Calculated properties

A Zn atom (bonded to 3 O; to 4 O without the defect; 2.70 Å from the defect) at an O vacancy holding one H (charge +1; as H on metal; the missing O was bonded to 2 In and 1 Zn; nearest metals In at 2.1 Å, In at 2.1 Å, Zn at 2.7 Å, Zn at 3.6 Å and Zn at 3.6 Å) in amorphous InGaZnO4 of low density (5.53 g/cm³) was studied in r2SCAN meta-GGA (remark: not checked against measurements; a learned potential made the glass; without the cell's charged background, about 0.2 eV higher per unit of positive charge; with the core hole its sign may differ), where its initial-state chemical shift of the Zn 1s binding energy from its mean in the defect-free film equals 0.77 eV and its defect-induced initial-state shift in the Zn 1s binding energy of the same atom equals 1.09 eV.